Calculated properties

crystal; space group; system; theory; remark; result
beta-Ga2O3; -; carbon-on-oxygen substitution (C_O), in its lowest form at each charge; DD-r²SCAN; not checked against measurements; "(+4/0) charge transition level above the VBM 2.91 eV; pressure dependence of the (+4/0) level above EV, d(ET − EV)/dP -6 meV/GPa; shift per unit pressure of the (+4/0) trap depth measured from the conduction band edge, EC − ET 51 meV/GPa"
layered hexagonal (held flat) Al0.83Sc0.17N with Gd on 2.08% of the cation sites; -; stress-free, one quasi-random Al39Sc8GdN48 cell; r2SCAN meta-GGA; not checked against measurements; "lattice parameter a 3.381 angstrom; unit-cell edge c 4.246 angstrom"
TiHF adsorbed on N/Ti-terminated TiN(100); -; -; r²SCAN+rVV10//rev-vdW-DF2; the same calculation in rev-vdW-DF2 missed its lab check; ΔE_form with Ti(s) and HF(g) as reference states -1.89 eV
wurtzite AlN with In on 4.17% of the cation sites and Lu on 4.17% of the cation sites; -; stress-free, one quasi-random Al44In2Lu2N48 cell; DFT (PBEsol); not checked against measurements; "lattice parameter a 3.155 angstrom; unit-cell edge c 5.033 angstrom"
a regular Ga-O bond near the interface of amorphous HfO2 on amorphous InGaZn4O7; -; 2.1 Å into the amorphous InGaZn4O7 from interface 1, total charge 0, reaction: Ga-O + H2 → Ga-H + H-O; HISS; "one path at one site in one model; not checked against measurements"; "initial-state energy relative to the isolated neutral site and gas-phase H2 1.09 eV; apparent activation energy relative to the separated neutral site and gas-phase H2 1.44 eV"
reaction 2 Co(CH2CHCH2)(CO)3(g) + SiH2Cl2(g) → Co2Si(s) + C2H4(g) + 2 C2H2(g) + 6 CO(g) + H2(g) + 2 HCl(g); -; -; rev-vdW-DF2; this method missed its lab check, putting depositions too far uphill; "ΔEel for the reaction 9.82 eV; ΔG at 200 °C with each gas at 1 bar 3.02 eV; ΔG at 300 °C with each gas at 1 bar 1.77 eV; ΔG at 400 °C with each gas at 1 bar 0.52 eV"
2L-SnSe2 (antiparallel, AbC AcB → AbC BaC sliding); -; at -4% biaxial strain, sites lettered from the bottom, anions in capitals; optB86b-vdW; "the same calculation in r2SCAN+rVV10 missed its lab check; sensitive to the choice of valence shells"; width of a shear stacking boundary according to the Frenkel-Kontorova model 3.68 nm
the gas-phase reaction TiHCl3 → TiCl3 + H; -; -; r²SCAN-D4//PBE0-D3(BJ); not checked against measurements; DH_298 (bond dissociation enthalpy) 225.3 kJ/mol
gas-phase reaction B(NiPr2)3 → B(NHiPr)(NiPr2)2 + propene; -; -; transition-state theory on PBE0-D3(BJ); not checked against measurements; "lg(k∞/s⁻¹) at T = 200 °C -17.7; lg(k∞/s⁻¹) at T = 300 °C -12.1; lg(k∞/s⁻¹) at T = 400 °C -8.2"
pristine Ru(0001); -; "reaction [S]* + Ru(EtCp)2 → EtCp* + [S]Ru(EtCp) (Ru(EtCp)2 = bis(ethylcyclopentadienyl)ruthenium) at a full inhibitor layer of benzenethiol (bound by PhSH → C6H5* + S* + ½ H2; 1.9 per nm²), 1.57 nm² cell, gas at 10 Pa"; transition-state theory on r²SCAN+rVV10; "not checked against measurements; from a constrained structure, not a true saddle; the separated products may be too high; with estimated vibrations"; "log10 of the net turnover frequency in s⁻¹ at 150 °C, neglecting competing reactions -54.3; log10 of the net turnover frequency in s⁻¹ at 250 °C, neglecting competing reactions -43.3; log10 of the net turnover frequency in s⁻¹ at 350 °C, neglecting competing reactions -35.9"
MoO2Cl2 adsorbate on a bare silicon (100) substrate, p(2×2) buckled-dimer surface; -; coverage 0.85 per nm², intact; HSE06-D3//r²SCAN+rVV10; "the same calculation in r2SCAN+rVV10 missed its lab check; at best metastable, as a reacted form is lower in r2SCAN+rVV10"; adsorbate binding energy Eb (more negative = stronger binding) -3.43 eV
thermal ALD of IrAl on Al/Ir-terminated IrAl(110) from Ir(acac)3, then Al(CH3)2Cl, then H2; -; doses: 10 Pa for 2 s then 100 Pa for 10 s then 100 Pa for 10 s, with 5 s purges, acac: acetylacetonate; a mean-field microkinetic model on optB88-vdW//rev-vdW-DF2 (worse than guessing on published processes); "this model missed its lab check; the model has no sink for the precursor's carbon, so any that stays limits growth; some by-products' volatility is assumed; saturation is unsure, as dense layers rebuild the surface; no growth of IrAl, with solid Al2O3 favoured; that may be false, as this functional puts deposition too far uphill"; "net growth per cycle (GPC) of Al at 100 °C 0.00 atoms/nm²; net growth per cycle (GPC) of Ir at 100 °C 0.00 atoms/nm²"
pristine Cu(111); -; "reaction Hf(OtBu)4 → C16H35HfO4* + H* (by C-H scission; Hf(OtBu)4 = tetrakis(tert-butoxo)hafnium), 1.48 nm² cell"; rev-vdW-DF2//r²SCAN+rVV10; r2SCAN+rVV10 missed its lab check on barriers; "activation barrier from the adsorbed state 1.34 eV; transition-state energy relative to the separated reactants 0.47 eV"
Ba1 Os2 P2; No. 139; r2SCAN structure; HSE06 + Boltzmann transport with a constant mean free path; not checked against measurements; "orbital magnetoresistance with the field perpendicular to the current (three-axis average, field × mean free path = 100 T nm) 0.50 %; orbital magnetoresistance with the field perpendicular to the current (three-axis average, field × mean free path = 1000 T nm) 28 %; orbital Δρ/ρ (B ∥ I, three-axis average, Bℓ = 100 T nm) 0.17 %; orbital Δρ/ρ (B ∥ I, three-axis average, Bℓ = 1000 T nm) 4.8 %"
amorphous indium zinc oxide with an atomic In:Zn ratio of 1:5; -; O atom (bonded to 4 Zn at 1.86 to 2.05 Å), defect-free, quenched sample 2; r2SCAN meta-GGA; "such values missed their lab check; a learned potential made the glass"; "nuclear quadrupole coupling constant C_Q of ¹⁷O -2.73 MHz; ηQ 0.40"
the gas-phase dissociative electron attachment e⁻ + ZnF(acac) → ZnF⁻ + acac; -; acac: acetylacetonato; r²SCAN-D4//ωB97X-D3(BJ); not checked against measurements; thermodynamic threshold energy at 0 K 2.12 eV
Ga1 N1; -; tungsten-on-gallium substitution (W_Ga), net spin 0 μB at charge +3 and 1 μB at charge +2; HISS + one-dimensional multiphonon theory with HSE06 coupling; "from an extrapolated curve; other routes probably dominate; depends on where the coupling is taken; such values missed their lab check badly, and real capture can be far faster"; electron-capture cross section of the +3 charge state at 300 K, direct multiphonon process 9.4e-23 cm²
amorphous TiO2 with 4.1 OH/nm²; -; reaction O-H* + Mo(PhEt)2 → O-Mo(PhEt)(PhEt·H)* (Mo(PhEt)2 = bis(ethylbenzene)molybdenum), 1.46 nm² cell, gas at 10 Pa; transition-state theory on r²SCAN+rVV10; "this method missed its lab check on sticking probabilities; a lower path may exist; a spin crossing wasn't calculated; a structure isn't fully relaxed; an electron probably moves on adsorption; its electronic state is in doubt; one patch of a glass that a learned potential made; the adsorbed molecule is an ion; the path was followed in a higher electronic state; the product can fall back, so it assumes a further step that takes 1 s"; "log10 of the net turnover frequency in s⁻¹ at 150 °C, neglecting competing reactions -5.4; log10 of the net turnover frequency in s⁻¹ at 250 °C, neglecting competing reactions -4.6; log10 of the net turnover frequency in s⁻¹ at 350 °C, neglecting competing reactions -5.6; log10 of the net turnover frequency in s⁻¹ at 450 °C, neglecting competing reactions -7.0"
gaseous trichloro(methyl)silane (SiMeCl3); -; Si atom (bonded to C and 3 Cl), isolated molecule; HSE06 ΔSCF on r²SCAN+rVV10 geometries; -; "Si 2p3/2 ionization potential (IP, relative to vacuum, aligned to one experimental line) 109.22 eV; Si 2p3/2 CLS relative to Si coordinated to 4 H in an isolated SiH4 molecule 2.12 eV"
Mo(CO)⁻ + NH3 dissociation channel of gas-phase Mo(CO)(NH3)⁻; -; -; ωB97M-V//ωB97X-D3(BJ); "not checked against measurements; spin-contaminated; a ground state's spin is unsure"; fragmentation energy at 0 K 0.80 eV
Hf(NH)Br2 adsorbate on the Hf/N-terminated HfN(100) facet; -; -; rev-vdW-DF2; -; "net Bader charge of the adsorbate -0.65 e; ΔΦ_ads at an area of 1.03 nm² per adsorbate 0.32 eV; wavenumber of the stiffest harmonic adsorbate mode 3421 1/cm"
the reaction SiH3CH2CHCH2* → SiH2CH2CHCH2* + H* on Si-terminated MnP-type RhSi(011) (axes b < a < c); -; -; rev-vdW-DF2; not checked against measurements; energy of reaction with all species adsorbed separately -1.17 eV
CHCHCHCCHCHO adsorbed on Ir(111); -; -; optB88-vdW//rev-vdW-DF2; the same calculation in rev-vdW-DF2 missed its lab check; E_f [CH4(g)/H2O(g)/H2(g) reference] 5.72 eV
Hf1 O4 Zr1; No. 7; silicon–carbon complex (Si_Hf–C_O), an ordered alloy, in its lowest form at each charge; r2SCAN meta-GGA; "the supercell may bias an open shell's anisotropy; not checked against measurements"; "change in formation energy per unit tensile biaxial strain in the (001) plane for charge state +1 with the Fermi level at the valence band maximum -15 meV/%; strain sensitivity of the charged-state formation energy at the VBM, q = +1, uniaxial tensile stress along [100], signed per unit tensile strain -16 meV/%"
cubic perovskite SrTiO3; -; iron-on-titanium substitution (Fe_Ti); r²SCAN with HSE06 band edges; "less sure for a partly filled d or f shell; the host's gap is unsure; this method missed its lab check"; "(+1/-1) charge transition level above the VBM 1.43 eV; (+1/-1) charge transition level below the CBM 1.90 eV; (-1/-2) charge transition level above the VBM 2.83 eV; (-1/-2) charge transition level below the CBM 0.50 eV"
isolated Pt adatom on Pt(100); -; -; RPBE; the same calculation in r2SCAN+rVV10 missed its lab check on barriers; "adatom migration barrier for hopping in the most favorable direction 0.954 eV; adatom–substrate atom exchange barrier 0.367 eV"
otherwise H-passivated 4H-SiC(000-1) surface with bilayer-high steps; -; reaction Cl* + H* → HCl(g) (recombinative desorption) at an atom of a step's edge and the lower terrace's nearest (Si-Cl and C-H), 2.62 nm² cell; HSE06-D3(BJ)//r²SCAN+rVV10; "r2SCAN+rVV10 missed its lab check on barriers; the saddle may be that of another motion"; "ΔE‡ 4.36 eV; reverse barrier from the adsorbed products 0.05 eV; Ea,overall incl. desorption (largest energy increase from any state to a later one) 4.81 eV"
HNMe2 adsorbed on β-Si3N4(0001) with 6.0 NH2 and 6.0 NH per nm²; -; coverage 0.67 per nm², intact; r²SCAN+rVV10; -; "net Bader charge of the adsorbate 0.00 e; vacuum level shift upon adsorption 0.03 eV"
bare C54-TiSi2(001); -; "C atom (in C4F5; bonded to 2 C, and to Ti of the surface) of reacted octafluorocyclobutane (split into F (on Ti), C4F5 (on Ti) and 2 × F (on Si and Ti)), coverage 0.64 per nm²"; r²SCAN ΔSCF on r²SCAN+rVV10 geometries; "its lab check passed, but had no case like this; the thin slab distorts; the surface is metastable, as it has a lower form; other products may be lower"; C 1s BE (vs. EF, one-point calibration to experiment) 283.40 eV
SiO2 on Si0.5Ge0.5(001) strained to Si; -; "Ge atom (bonded to 1 B at 2.08 Å, 2 Si at 2.43 to 2.44 Å and 1 Ge at 2.45 Å; bonded to the added B; 2.0 Å into the Si0.5Ge0.5 from the interface) at a Si dangling bond (backed by two Si and one Ge, a centre of the Pb family) with B in place of the Si (charge 0; 1.2 Å into the Si0.5Ge0.5 from the interface) in a stack"; HSE06 ΔSCF; "atoms' shifts narrowly missed their lab check; one small model of the interface; the alloy is an ordered stand-in"; Ge 2p core-level shift relative to the same atom in the defect-free structure -0.01 eV
quartz (SiO2); No. 154; selenium-on-oxygen substitution (Se_O), charge +1, spin 1/2, about C1 symmetry, nucleus: O with 2 Si at 1.58 to 1.62 Å, 3.12 Å from the atom with the most spin; PBEsol on HSE06 geometries; -; "isotropic hyperfine interaction with the oxygen-17 nucleus -1.07 MHz; axial component of the ¹⁷O hyperfine tensor, (A∥ − A_iso)/2 -5.16 MHz; nuclear quadrupole coupling constant of ¹⁷O -4.97 MHz; net unpaired spin inside the atomic Voronoi polyhedron 0.032 electrons"
aqueous cleavage of the In-O bond of In(OH)2(H2O)-OGa(OH)2(H2O) (a cluster model of an oxide of In, Ga, Zn or Sn, such as IGZO or ITO) by HF; -; 3 further explicit waters, etchant at 1 mol/L, a path on which the metal first binds the new group; ωB97M-V/SMD//B3LYP-D4; "this method missed its lab check; the change with temperature is unreliable; the metal has fewer neighbors than in many solids, so may react far more easily than its film; the metal may hold too few waters; ωB97M-V's barriers on metals are below measured ones; forms with a further bridge, which can be much lower, were left out"; "activation free energy at 80 °C (largest rise from the reactants or any earlier minimum) 43.0 kJ/mol; decadic logarithm of the Eyring–Polanyi rate per bond in s⁻¹ at 80 °C with etchant at 1 mol dm⁻³ 6.5"